The Be_Al-Y_Al associate in AlN (charge 0, spin 1/2, about C1 symmetry, nucleus: Al with 4 N at 1.85 to 1.92 Å, 1.92 Å from the atom with the most spin) was studied in HSE06 (remark: the isotropic part lacks core polarization), where its isotropic ²⁷Al hyperfine coupling a equals -23.4 MHz and its axial ²⁷Al hyperfine coupling b (A∥ = a + 2b) equals 0.59 MHz.